Task: estimate the QSGW with the vertex result for Cu2CdSiSe3S (space group Cm, monoclinic).
Answer: Eg (QSGW with vertex corrections) 1.82 eV and minimum direct band gap from QSGW with vertex corrections 1.82 eV

Q: What does QSGW with the vertex give for Li2HfN2 (lithium hafnium nitride) (space group P-3m1, trigonal)?
A: The Eg (QSGW with vertex corrections) is 3.50 eV and the minimum direct band gap from QSGW with vertex corrections is 4.36 eV.

Q: What does QSGW with the vertex give for LiLaSe2 (space group R-3m)?
A: The Eg (QSGW with vertex corrections) is 2.93 eV and the minimum direct band gap from QSGW with vertex corrections is 3.75 eV.

Task: estimate the QSGW with the vertex result for Cd2OS (space group I-42d, tetragonal).
Answer: Eg (QSGW with vertex corrections) 1.99 eV and minimum direct band gap from QSGW with vertex corrections 1.99 eV